DFT results

formula; space group; system; method; remark; result
cubic Cm₃CdO₄; Pm3̄m, no. 221; -; HSEsol; not the ground state; net spin moment 2.7 Bohr magnetons per atom
tetragonal NbPt₁₂Al₃; P4/mmm, no. 123; neutral V_{Pt} (site 1 of 5), 32 atoms per supercell, pure elements as reference; r²SCAN; -; formation energy 1.8 eV
monoclinic V₈Cr₃W; C2/m, no. 12; -; SevenNet-l3i5 (machine-learned potential); -; "v_t (polycrystal) 2.534 km/s; θ_D from the mean sound velocity 361.5 K"
Cu3AgNb4O12; P1; -; SevenNet-0 (machine-learned potential); -; "v_t (polycrystal) 2.636 km/s; θ_D from the mean sound velocity 388.7 K"